{"compound": "Ge", "system": "(H(i)–Bi(Ge)) defect complex, trigonal C_3v center with net charge 0, cell parameters taken from experiment", "method": "HSE06", "remark": "the cell may be too small", "H–Ge bond length at the defect (64-site supercell, single k-point) [Å]": 1.585}